a bilayer of α-In2Se3-type Ga2Te3 (fourfold side up) on α-In2Se3-type Ga2Te3 (fourfold side down) sliding from AbBcA BcAaB to AbBcA CaBbC stacking, sites lettered from the bottom, anions in capitals
functional: rev-vdW-DF2
remark: not checked against measurements; rough, as the gap is nearly or fully closed; a layer's own planes slip at some shifts, so it may keep its form only by symmetry; sensitive to the choice of valence shells
interlayer binding energy (in AbBcA BcAaB stacking): 20.99 meV/Å²

bilayer of GaSe-type Ga2SSe (Se-Ga-Ga-S from the bottom) on GaS sliding from AbbA BccB to AbbA CaaC stacking, registry given bottom first, anions in caps, strained to a shared lattice constant a
functional: LDA
remark: not checked against measurements; the LDA lacks long-range dispersion
interlayer binding energy (in AbbA CaaC stacking): 8.72 meV/Å²

a 5-layer stack of BN in Ab Bc Ab Ba Ac stacking, sites lettered from the bottom, anions in capitals
functional: rev-vdW-DF2
remark: not checked against measurements; this method probably binds layers somewhat too strongly
interlayer binding energy (per interface): 21.29 meV/Å²

a bilayer of MoSSe (Se-Mo-S from the bottom) on MoSSe (S-Mo-Se from the bottom) sliding from AbA BcB to AbA CaC stacking, at +4% biaxial strain, sites lettered from the bottom, anions in capitals
functional: optB86b-vdW
remark: not checked against measurements; sensitive to the choice of valence shells
interlayer binding energy: 24.25 meV/Å²
sliding barrier: 17.97 meV per unit cell
sliding barrier per area: 1.845 meV/Å²
peak interlayer shear stress: 482 MPa

anti-aligned MgCl2-on-PtSe2 bilayer under in-plane interlayer translation from the AbC AcB to the AbC BaC registry, registry given bottom first, anions in caps, strained to a shared lattice constant a
functional: rev-vdW-DF2
remark: not checked against measurements; sensitive to the choice of valence shells
interlayer binding energy (in AbC BaC stacking): 13.60 meV/Å²
sliding barrier (out of AbC BaC stacking): 12.25 meV per unit cell
sliding barrier per area (out of AbC BaC stacking): 1.042 meV/Å²
sliding barrier (out of AbC AcB stacking): 10.61 meV per unit cell
peak interlayer shear stress (out of AbC BaC stacking): 238 MPa

single-layer MoS2 stacked on polar single-layer Ga2S3 with the α-In2Se3 structure, MoS2 (2×2) rotated 30° on the four-coordinate face of the polar monolayer (√3×√3), the latter strained to match and polarized toward the interface
functional: rev-vdW-DF2
remark: not checked against measurements; this method probably binds layers somewhat too strongly
interlayer binding energy: 15.27 meV/Å²

monolayer PtS2 supported by a polar CuBiP2S6 monolayer, √3×√3 supercell stacked on 1×1 with a 30° rotation, lattice mismatch taken up by the polar layer, whose dipole points towards the PtS2 on its side with Cu
functional: rev-vdW-DF2
remark: not checked against measurements; this method probably binds layers somewhat too strongly
interlayer binding energy: 19.51 meV/Å²

bilayer of GaSe-type GaInSe2 (Se-In-Ga-Se from the bottom) on ZrSe2 sliding from AbC AbbA to AbC BccB stacking, registry given bottom first, anions in caps, strained to a shared lattice constant a
functional: r2SCAN+rVV10
remark: not checked against measurements
interlayer binding energy (in AbC AbbA stacking): 16.24 meV/Å²
sliding barrier (out of AbC AbbA stacking): 20.01 meV per unit cell
sliding barrier per area (out of AbC AbbA stacking): 1.573 meV/Å²
sliding barrier (out of AbC BccB stacking): 8.55 meV per unit cell

bilayer of GaSe-type In2SSe (S-In-In-Se from the bottom) sliding from AbbA BaaB to AbbA CbbC stacking, stacking notation starts at the bottom, capitals mark anions
functional: LDA
remark: not checked against measurements; the LDA lacks long-range dispersion
interlayer binding energy (in AbbA CbbC stacking): 9.95 meV/Å²

monolayer GaS supported by a polar CuInP2S6 monolayer, √3×√3 supercell stacked on 1×1 with a 30° rotation, lattice mismatch taken up by the polar layer, whose dipole points towards the GaS on its side with Cu
functional: rev-vdW-DF2
remark: not checked against measurements; this method probably binds layers somewhat too strongly
interlayer binding energy: 17.24 meV/Å²

a bilayer of GaSe-type Ga2SeTe (Te-Ga-Ga-Se from the bottom) on SnSe2 sliding from AbC AccA to AbC BaaB stacking, sites lettered from the bottom, anions in capitals, strained to a common lattice
functional: LDA
remark: not checked against measurements; rough, as the gap is nearly or fully closed; the LDA lacks long-range dispersion
interlayer binding energy (in AbC AccA stacking): 12.92 meV/Å²

single-layer MoS2 stacked on polar single-layer Al2Se3 with the α-In2Se3 structure, MoS2 (2×2) rotated 30° on the four-coordinate face of the polar monolayer (√3×√3), the latter strained to match and polarized toward the interface
functional: rev-vdW-DF2
remark: not checked against measurements; sensitive to the choice of valence shells
interlayer binding energy: 16.48 meV/Å²
interlayer spacing between the facing atomic planes: 3.400 Å

a 4-layer stack of MoS2 in AbA BcB CbC BcB stacking, sites lettered from the bottom, anions in capitals
functional: rev-vdW-DF2
remark: not checked against measurements; this method probably binds layers somewhat too strongly
interlayer binding energy (per interface): 22.73 meV/Å²

a bilayer of GaSe-type Ga2SSe (Se-Ga-Ga-S from the bottom) on ZrS2 sliding from AbC AccA to AbC BaaB stacking, sites lettered from the bottom, anions in capitals, strained to a common lattice
functional: LDA
remark: not checked against measurements; the LDA lacks long-range dispersion
interlayer binding energy (in AbC AccA stacking): 11.47 meV/Å²

3-layer stack of WSi2N4 in AbBcBbA BcCaCcB CbBaBbC stacking, stacking notation starts at the bottom, capitals mark anions
functional: rev-vdW-DF2
remark: not checked against measurements; this method probably binds layers somewhat too strongly
interlayer binding energy (per interface): 24.84 meV/Å²

parallel bilayer of CdI2-type ZnCl2 sliding from AbC AbC to AbC BcA stacking, stacking notation starts at the bottom, capitals mark anions
functional: LDA
remark: not checked against measurements; the LDA lacks long-range dispersion
interlayer binding energy (in AbC AbC stacking): 6.94 meV/Å²